DFT results

Crystal, Space group, Case, Functional, Remark, Enthalpy of formation [eV/atom]
N7 Nb3 Ta2 V2, No. 156, -, r2SCAN, -, -1.32
F1 H1 K2, No. 166, -, r2SCAN, -, -1.60
Au1 Sn2 Sr1, No. 63, -, PET-MAD-S 1.6 (machine-learned potential), -, -0.60
Y5AsSb4, I4/mmm, -, vdW-DF3-opt1, doubtful: it includes the strain energy of another functional's geometry, -1.29
As6 Ba3 Ir3 Ni1 Ru2, No. 22, -, HSE06, doubtful: it includes the strain energy of another functional's geometry, -0.80
Au1 Pd2 Sn4, No. 166, -, HSE06, doubtful: it includes the strain energy of another functional's geometry, -0.42
F18 Ge2 Sn1 Sr3, No. 71, -, mBEEF, doubtful: it includes the strain energy of another functional's geometry, -3.30
La4CoBi2, Cmmm, -, HSE06, -, -0.65
As1 Te2, No. 12, -, HSE06, doubtful: it includes the strain energy of another functional's geometry, 0.04
Ag1 Al2 Ti1, No. 99, -, LDA, doubtful: it includes the strain energy of another functional's geometry, -0.14
Ga2 Mg1 Pt1 Sr1, No. 44, -, rev-vdW-DF2, doubtful: it includes the strain energy of another functional's geometry, -0.62
Hf2CSe MAX phase, -, -, PBEsol, -, -1.26
Ge3 Se1 Sn2 Te4, No. 160, -, r2SCAN, -, -0.14
HgZnS2, I-42d, -, LDA, -, -0.59
SrLaIr2Ge4, Amm2, -, r2SCAN, -, -0.77
Nb1 Ni2 Rh1, No. 59, -, r²SCAN-L, doubtful: it includes the strain energy of another functional's geometry, -0.36
Ba1 Cu1 Ir1 Rh1, No. 160, -, HSE06, doubtful: it includes the strain energy of another functional's geometry, -0.15
Hf3ZrC2N2, R3m, -, vdW-DF-cx, doubtful: it includes the strain energy of another functional's geometry, -1.68
Mg3ZnV2O8, R-3m, -, BEEF-vdW, doubtful: it includes the strain energy of another functional's geometry, -2.42
Ba2 Cu1 P1 Pd6, No. 166, -, HSE06, doubtful: it includes the strain energy of another functional's geometry, -0.66
rock-salt RaO, -, -, HSE06, -, -2.35
Al5PNAsSb2, Cm, -, optB88-vdW, doubtful: it includes the strain energy of another functional's geometry, -0.49
O6 Pt2 Ru1, No. 162, -, LDA, doubtful: it includes the strain energy of another functional's geometry, -0.83
Ta3Nb2C5, Immm, -, BEEF-vdW, doubtful: it includes the strain energy of another functional's geometry, -0.62
BaGa2Ge2, P-3m1, -, HSE06, doubtful: it includes the strain energy of another functional's geometry, -0.37
Bi4 O12 Si3, No. 220, -, PBEsol, -, -2.07
Al3 Cu3 Ni2, No. 189, -, HSE06, doubtful: it includes the strain energy of another functional's geometry, -0.39
Al1 Ga1 In2 Se4, No. 1, -, PET-OMat-S (machine-learned potential), -, -0.59
Se4 Sn1 Zr1, No. 12, "freestanding sheet, 1-layer-thick film", rev-vdW-DF2, -, -0.71
Sc2AsPO6, R3m, -, SevenNet-0 (machine-learned potential), -, -2.47
Ag1 Pd4 Sr1, No. 216, -, OFR2, doubtful: it includes the strain energy of another functional's geometry, -0.31
Nb5Ni, Cmmm, -, HSE06, doubtful: it includes the strain energy of another functional's geometry, 0.02